Simulation summary

Formula; Case; Method; Remark; Result
F-covered RuAl(110) (1.0 F/nm² on the terrace); etch step *AlF2 + *F → AlF3(g) (the Al is an adatom, and takes F from the terrace), periodic surface cell, 1.00 nm² in area; transition-state theory on rev-vdW-DF2//r2SCAN+rVV10; "not checked against measurements; its electronic state is in doubt; r2SCAN+rVV10's magnetism here may be an artefact; the products lie above the transition state"; "log10 of the rate constant of the barrier-crossing step at 25 °C, with k in s⁻¹ 9.8; log10 of the rate constant of the barrier-crossing step at 250 °C, with k in s⁻¹ 11.1; log10 of the rate constant of the barrier-crossing step at 600 °C, with k in s⁻¹ 11.8"
amorphous Al2O3 with 7.2 OH per nm²; Mo atom (bonded to 6 F, and to O of the surface) of intact adsorbed MoF6, coverage 0.90 per nm²; r2SCAN ΔSCF on r2SCAN+rVV10 geometries; "its lab check passed, but had no case like this; one small patch, and a learned potential made the glass; the surface is metastable, as it has a lower form; includes a rearrangement of the slab; its calibration, in a metal, may not carry over; at best metastable, as a reacted form is lower; a bond of the surface opens; less sure, as electrons probably drifted into a level that the hole pulls down; functionals disagree widely; less sure for a transition metal in a compound"; Mo 3d5/2 core-electron binding energy (CEBE) from the adsorbate-free substrate's vacuum level on a scale anchored to one measured line 239.86 eV